Computed values

At the r2SCAN+rVV10 with HSE06 band edges level, a MgCl$_2$(0001)/RbNdO$_2$(0001) stack (remark: 4f levels left out) shows an E$_v$(film) - E$_v$(substrate) of -6.26 eV and an E$_c$(film) - E$_c$(substrate) of -4.05 eV. At the r2SCAN+rVV10 with HSE06 band edges level, an In$_2$Si$_2$O$_7$(010)/Ba$_3$W$_2$O$_9$(11$\bar{2}$3) stack shows an E$_v$(film) - E$_v$(substrate) of 0.190 eV and an E$_c$(film) - E$_c$(substrate) of 0.0450 eV. According to r2SCAN+rVV10 with HSE06 band edges, a CaMg$_2$Sb$_2$(0001)/AgI(111)B stack has an E$_v$(film) - E$_v$(substrate) of 1.97 eV and an E$_c$(film) - E$_c$(substrate) of 0.871 eV. According to r2SCAN+rVV10 with HSE06 band edges, a hexagonal MoS$_2$(0001)/Bi$_2$MoO$_6$(100) stack has an E$_v$(film) - E$_v$(substrate) of 1.83 eV and an E$_c$(film) - E$_c$(substrate) of 0.228 eV. At the r2SCAN+rVV10 with HSE06 band edges level, a ScVO$_4$(101)/AlInAs$_2$(112) [zincblende (110)] stack shows an E$_v$(film) - E$_v$(substrate) of -3.44 eV and an E$_c$(film) - E$_c$(substrate) of -0.700 eV. According to r2SCAN+rVV10 with HSE06 band edges, I4/mmm Sr2TiO4(001) on Amm2 BaTiO3(100) has an E$_v$(film) - E$_v$(substrate) of -0.251 eV and an E$_c$(film) - E$_c$(substrate) of -0.232 eV. According to r2SCAN+rVV10 with HSE06 band edges, a RbErO$_2$(0001)/WSe$_2$(0001) stack (remark: 4f levels left out) has an E$_v$(film) - E$_v$(substrate) of 0.477 eV and an E$_c$(film) - E$_c$(substrate) of 4.15 eV. At the r2SCAN+rVV10 with HSE06 band edges level, a MgSe$_2$(100)/Ag$_2$O(110) stack, lattice match 3 shows an E$_v$(film) - E$_v$(substrate) of -0.206 eV and an E$_c$(film) - E$_c$(substrate) of 1.43 eV.